First-principles data

With DFT (PBE), we obtain for Sn2CN4 (Aea2) a calculated smallest direct gap of 1.957 eV.

With PBE0@PBE, we obtain for Ga3P2As (P-4m2) (+2.25% [100] uniaxial strain, lateral dimensions fixed) a calculated smallest direct gap of 2.543 eV.